delafossite ScCuO2 (R-3m), +4.5% biaxial strain in the (0001) plane, other dimensions held; r2SCAN meta-GGA (remark: doubtful); orientationally averaged effective hole mass (harmonic average) 1.122 m0
Ag2Al2S3Te (C2), +0.8% uniaxial strain along [001]; DFT (PBEsol); orientationally averaged effective hole mass (harmonic average) 0.429 m0; total energy per atom referenced to zero strain 0.161 meV per atom; uniaxial stress σ (positive in tension) 0.299 GPa
Mg₂CuAlTe₄ (No. 121); r2SCAN meta-GGA; orientationally averaged effective hole mass (harmonic average) 0.562 m0; GH 18.16 GPa; polycrystalline Young's modulus (Hill) 48.03 GPa; elastic stiffness constant C11 59.27 GPa; elastic stiffness constant C12 36.87 GPa
Ba2PbTiO6 (Fm-3m), +2% biaxial strain in the (001) plane; vdW-DF-C09; orientationally averaged effective hole mass (harmonic average) 1.259 m0; total energy per atom referenced to zero strain 10.06 meV per atom; average in-plane stress (σxx + σyy)/2 (tensile > 0) 5.425 GPa
La₄Cu₄O₄SSe₃ (No. 99), +1.6% uniaxial deformation along [110], cell otherwise fixed; DFT (PBEsol); orientationally averaged effective hole mass (harmonic average) 0.594 m0; total energy per atom referenced to zero strain 2.215 meV per atom; uniaxial stress σ (positive in tension) 2.713 GPa
La₂YAu₃O₆ (No. 12); BLYP; orientationally averaged effective hole mass (harmonic average) 1.361 m0
Rb2NaTa3O9 (P-3m1), on the lattice of K2NaTa3O9; TASK (remark: doubtful); orientationally averaged effective hole mass (harmonic average) 1.472 m0
Cs₂CdSnTeSe₃ (No. 36); r2SCAN meta-GGA; orientationally averaged effective hole mass (harmonic average) 0.667 m0; energy per atom referenced to the Cm atomic arrangement -4.432 meV per atom
In2MoWN6 (R3); mBEEF; orientationally averaged effective hole mass (harmonic average) 0.909 m0; median energy of optical transitions 4.185 eV
CsKH₂I₄ (No. 97); SCAN; orientationally averaged effective hole mass (harmonic average) 0.893 m0
C6H4S4 (P-1), at 1.5 GPa; SCAN; orientationally averaged effective hole mass (harmonic average) 2.225 m0
BaIn₂SnO₆ (No. 148), fixed SrIn₂SnO₆ cell; DFT (PBEsol) (remark: doubtful); orientationally averaged effective hole mass (harmonic average) 1.840 m0
SrHfS3 (R-3); DFT-LDA; orientationally averaged effective hole mass (harmonic average) 0.593 m0
NiPt₃O₈ (No. 164); r2SCAN meta-GGA; orientationally averaged effective hole mass (harmonic average) 2.332 m0
TeF6 (Im-3m), at 6 GPa; rev-vdW-DF2 (remark: doubtful); orientationally averaged effective hole mass (harmonic average) 4.466 m0
SnS₂ (No. 227), strained +1.2% in shear between [001] and [110]; DFT (PBEsol) (remark: doubtful); orientationally averaged effective hole mass (harmonic average) 0.787 m0
Cd₄Mg₂SeTe₅ (No. 8); mBJ; orientationally averaged effective hole mass (harmonic average) 0.384 m0
Pb₅CdSn₂Se₈ (No. 8); r2SCAN meta-GGA; orientationally averaged effective hole mass (harmonic average) 0.280 m0
MgTiO₃ (No. 63), fixed MgSiO₃ cell; EV93; orientationally averaged effective hole mass (harmonic average) 0.767 m0
C₄H₆AuF₆N₂P (No. 205), uniaxial strain ∥ [110]: -1%; rVV10 (remark: doubtful); orientationally averaged effective hole mass (harmonic average) 4.441 m0
ScAuP2Se6 (P-31c); rev-vdW-DF2; orientationally averaged effective hole mass (harmonic average) 0.890 m0
InBiSe₂ (No. 160), uniaxial strain ∥ [11̄00]: +0.5%; rSCAN; orientationally averaged effective hole mass (harmonic average) 0.257 m0
Pb3Zn4Te7 (Cm); r2SCAN meta-GGA; orientationally averaged effective hole mass (harmonic average) 0.647 m0
SnPt2S4Se2 (P3m1), -0.75% biaxial strain in the (0001) plane; rev-vdW-DF2; orientationally averaged effective hole mass (harmonic average) 0.971 m0; total energy per atom referenced to zero strain 1.244 meV per atom; average in-plane stress (σxx + σyy)/2 (tensile > 0) -1.279 GPa
Ba₂BO₃Br (No. 150); DFT (PBEsol) (remark: doubtful); orientationally averaged effective hole mass (harmonic average) 4.863 m0
CaPbCl4 (C2/m); rSCAN (remark: doubtful); orientationally averaged effective hole mass (harmonic average) 0.956 m0
TiSiC₂ (No. 186), uniaxial strain ∥ [112̄0]: -1.5%; r2SCAN meta-GGA; orientationally averaged effective hole mass (harmonic average) 1.448 m0; total energy per atom referenced to zero strain 2.630 meV per atom; uniaxial stress σ (positive in tension) -4.799 GPa
GeBr₄ (No. 121), at a pressure of 4.5 GPa; r²SCAN+D3(BJ) (remark: doubtful); orientationally averaged effective hole mass (harmonic average) 0.733 m0
C₁₈H₁₂Br₄ (No. 2), +2.4% isotropic strain within the (001) plane; r²SCAN+D3(BJ) (remark: doubtful); orientationally averaged effective hole mass (harmonic average) 0.638 m0
β-cristobalite SiO₂ (No. 122), -2.4% isotropic strain within the (100) plane; DFT-LDA (remark: doubtful); orientationally averaged effective hole mass (harmonic average) 4.746 m0
Xe (No. 194), at a pressure of 2 GPa; PBEsol+D3(BJ); orientationally averaged effective hole mass (harmonic average) 0.884 m0
C4H12Br4FeAs (F-43m), at 3 GPa; r²SCAN+rVV10; orientationally averaged effective hole mass (harmonic average) 0.806 m0; largest atomic spin magnetic moment 3.815 μ_B